First-principles data

[a study of an altermagnet's splitting in HSE06 (with r2SCAN+U's k-mesh correction)] Cr2TeO6 [P21212] (remark: from a coarse k-mesh): mean altermagnetic splitting in HSE06 = 0.035 eV
[r²SCAN] LiIrCdH6 [F-43m]: formation energy = -0.28 eV/atom
[GGA-PBE] Lu2Y2Pu [R-3m]: largest atomic moment = 5.35 μB, magnetisation = 0.00 T, size of the spin polarisation at Fermi level = 0.0 %, lead of parallel spins over the best other order = -43 meV per magnetic atom
[HSE06 with spin-orbit coupling] LuSCl [Pmmn]: calculated band gap = 3.81 eV
[GGA-PBE] Pb2(BO3)I [P321]: volume = 23.6 Å³/atom
[GGA-PBEsol] MnGeO4 [I41md]: net magnetic moment = 0.00 μB/atom
[r2SCAN+U] CrRuF7 [P-1]: formation energy = -2.38 eV/atom
[r²SCAN] CsCu3Se3 [Pm-3n]: formation energy = -0.55 eV/atom
[r2SCANh] Cu4SiAs2P6 [P-1]: volume = 17.1 Å³/atom
[r2SCAN+U] VO [Cmcm]: formation energy = -2.11 eV/atom; vs measured: VO (Fm-3m): formation enthalpy = -426.8 kJ/mol (298 K)
[GGA-PBE] LaB3C3 [Pm-3n], no spin: calculated least direct gap = 1.52 eV
[r²SCAN] LiVTe2 [C2/m]: formation energy = -0.79 eV/atom
[GGA-PBE] LiBa2OsO6 [Fm-3m]: formation energy = -2.06 eV/atom
[HSE06] MnFeO3 [Cc]: volume = 10.1 Å³/atom
[r²SCAN] VReTcP [I-4]: shear modulus = 109 GPa, Young's modulus = 291 GPa
[r²SCAN] NaNpGeO6 [P312]: formation energy = -2.13 eV/atom
[r2SCAN+rVV10] Zn(OH)2·3H2O [Cc]: formation energy = -1.14 eV/atom
[GGA-PBE] CaReMnB6 [Imm2]: volume = 9.6 Å³/atom
[r2SCAN+rVV10] Na2VSe2 [P-3m1]: density = 3.92 g/cm³, cohesive energy = 3.53 eV/atom
[GGA-PBE] Li8Ga3 [R-3m]: volume = 15.8 Å³/atom
[HSE06] Tl2HfI6 [P21/c]: calculated band gap = 2.72 eV
[GGA-PBE] Rb2LiCuCl4 [Fddd]: density = 2.81 g/cm³, energy above competing phases = 25 meV/atom, cohesive energy = 3.11 eV/atom
[r2SCAN+rVV10] Mg2AlV2O6 [C2/m]: density = 4.29 g/cm³, cohesive energy = 5.95 eV/atom, states at Fermi level = 0.484 per eV per atom
[GGA-PBE] NiBeB2 [Amm2]: density = 4.77 g/cm³, energy above competing phases = 207 meV/atom, cohesive energy = 5.27 eV/atom, states at Fermi level = 0.20 per eV per atom